Computed values

phonons alone in r2SCAN, at 300 K gives Zr2CO [R-3m, #166] a conduction-electron mean free path at 300 K calculated with r2SCAN plus any correction for spin-orbit interaction of 7.6 nm and an intrinsic (phonon-limited) resistivity ρ at 300 K of 16.91 uOhm cm.

revTPSS gives Ta3Al [Pm-3n, #223] an E_f of -0.11 eV per atom. In experiments on Ta3Al (phase not stated), the formation enthalpy is -37.2 kJ/mol (298 K, Knudsen effusion mass spectrometry).

r2SCAN, from the Fermi surface gives ScAuAl2 [Cmcm, #63] an average plasma frequency of 3.60 eV.

HSE06, with r2SCAN's spin-orbit correction predicts that RaNiS2 [Cmcm, #63] (wavelength: 430, thickness: 400, diameter: 20, bias: 0.8, gap: HSE06, bands: semilocal, electron mobility: 26) (remark: with an input set by hand) has a calculated photodiode Eg of 1.73 eV.

DFT (r2SCAN) gives DyFe4Be [P6/mmm, #191] a shear modulus of elasticity of 71 GPa and an E of 178 GPa.

the Boltzmann equation for a metal (r2SCAN, scaled by Ziman's formula, with PBEsol's spin-orbit correction) predicts that Hf3AlC2 MAX phase has a phonon-limited resistivity at 77 K from the Ziman formula (r2SCAN, including any spin-orbit correction) of 2.98 uOhm cm.

Boltzmann equation in r2SCAN+rVV10 predicts that CuHg2AlTe4 [I-42m, #121] (temperature: 300, grain: 50) has a lattice thermal conductivity (κxx + κyy + κzz)/3 at 300 K (r2SCAN, BTE) of 1.43 W/m-K, a lowest principal lattice thermal conductivity at 300 K from the phonon Boltzmann equation with r2SCAN force constants of 0.95 W/m-K, a lattice thermal conductivity anisotropy ratio κ_max/κ_min at 300 K (BTE, r2SCAN) of 1.76, a mean relative spectral width of the phonon modes at 300 K from Boltzmann transport theory at the r²SCAN level of 4.06 %, a fractional contribution of intermode tunnelling to κph at T = 300 K from the phonon Boltzmann equation in r2SCAN of 5.71 % and a r²SCAN+rVV10 κl,avg at T = 300 K and grain size d = 50 nm of 0.900 W/m-K.

DFT (PBEsol) predicts that V3N2 [Pmn21, #31] has a calculated VBM–CBM gap of 0.00 eV.